Computed values

| Formula | Space group | Case | Functional | Remark | Result |
|---|---|---|---|---|---|
| ordered W0.25Mo0.75S0.25Se1.75 | P3m1 | - | GFN1-xTB (tight binding) | doubtful: it relaxed to a cell whose proportions differ from the given one's by over 8% | lowest optical phonon at the zone centre (negative if imaginary) 12.14 cm⁻¹ |
| mercury peroxide (HgO2) | Pa-3 | - | DFT (PBEsol) | - | lowest optical phonon at the zone centre (negative if imaginary) 36.42 cm⁻¹ |
| magnesium boron nitride (Mg3BN3) | P4/mmm | - | HISS | - | lowest optical phonon at the zone centre (negative if imaginary) 157.7 cm⁻¹ |
| K2Cd2OSe2 | C2/m | +3% biaxial strain in the (010) plane, other dimensions held | HSE06 hybrid DFT | - | lowest optical phonon at the zone centre (negative if imaginary) 58.35 cm⁻¹ |
| cubic antiperovskite Ca3GeO | Pm-3m | - | r2SCAN meta-GGA | - | lowest optical phonon at the zone centre (negative if imaginary) 93.41 cm⁻¹ |
| Ti2TaSi6 | C222 | - | DFT (PBEsol) | - | lowest optical phonon at the zone centre (negative if imaginary) 117.5 cm⁻¹; electron-phonon coupling constant λ 0.230; electrons' mean free path at 300 K 15.73 nm |
| V3Cu | Cmmm | at p = 10 GPa | HSE06 hybrid DFT | - | lowest optical phonon at the zone centre (negative if imaginary) 87.99 cm⁻¹ |
| MgAu2Al | Cm | - | DFT (PBEsol) | - | lowest optical phonon at the zone centre (negative if imaginary) 71.45 cm⁻¹; electron-phonon coupling constant λ 0.358; electrons' mean free path at 300 K 13.83 nm |